compound & space group & method & remark & energy relative to the composition-weighted average of ScSe and PbSe in their Fm$\bar{3}$m forms [meV atom⁻¹] \\
\hline
cubic scandium lead selenide ScPb$_3$Se$_4$ & Pm$\bar{3}$m, #221 & vdW-DF-cx & doubtful: it includes the strain energy of another functional's geometry & 165.3 \\